Calculations on monoclinic ScAlNb2O8 (scandium aluminum niobium oxide) (Cm) (lattice fixed to that of LuAlNb2O8) with rSCAN (remark: doubtful) yield an orientationally averaged effective hole mass (harmonic average) of 5.024 m_0. With AM05, we obtain for AgNa3O2 (R-3m) (remark: doubtful) an orientationally averaged effective hole mass (harmonic average) of 2.886 m_0. With revPBE+D3(BJ), we obtain for tetragonal Ca4NSbBr2 (I-4m2) (P = 2 GPa) (remark: doubtful) an orientationally averaged effective hole mass (harmonic average) of 0.869 m_0. With r²SCAN+D3(BJ), we obtain for β-BiI (under uniaxial strain of +1.5% in the [100] direction, other dimensions fixed) an orientationally averaged effective hole mass (harmonic average) of 0.730 m_0. Calculations on rhombohedral BaPbS2 (barium lead sulfide) (R-3m) (uniaxial strain ε = -3% along [11-20]) with DFT (PBEsol) (remark: doubtful) yield an orientationally averaged effective hole mass (harmonic average) of 0.346 m_0. With r2SCAN meta-GGA, we obtain for tetragonal Pb2HfSnO6 (lead hafnium tin oxide) (P4/mmm) (remark: doubtful) an orientationally averaged effective hole mass (harmonic average) of 1.756 m_0. Calculations on SnSiO4 (Pc) (+2% biaxial strain in the (001) plane) with TPSS (remark: doubtful) yield an orientationally averaged effective hole mass (harmonic average) of 4.093 m_0. Calculations on cubic ZnRbF3 (biaxial ε∥ = +0.5%, (111) plane) with PW91 (remark: doubtful) yield an orientationally averaged effective hole mass (harmonic average) of 1.191 m_0. With DFT (PBE), we obtain for rhombohedral RbLaF4 (rubidium lanthanum fluoride) (R-3m) (remark: doubtful) an orientationally averaged effective hole mass (harmonic average) of 3.774 m_0. Calculations on tetragonal Cs2PbCdCl6 (cesium lead cadmium chloride) (P4/mmm) (biaxial ε∥ = +1%, (001) plane) with DFT (PBEsol) yield an orientationally averaged effective hole mass (harmonic average) of 0.258 m_0, a strain-induced change in total energy of 1.019 meV atom⁻¹ and an avg. in-plane stress (+ = tension) of 0.608 GPa. Calculations on monoclinic ordered Cd0.75Zn0.25Te0.5Se0.5 (Pm) (-2.25% biaxial strain in (001), no Poisson relaxation) with PBE+D4 yield an orientationally averaged effective hole mass (harmonic average) of 0.181 m_0. With r2SCAN meta-GGA, we obtain for cubic CdV2O6 (cadmium vanadium oxide) (Fm-3m) (remark: doubtful: the gap is so narrow that the bands may be inverted) an orientationally averaged effective hole mass (harmonic average) of 1.656 m_0.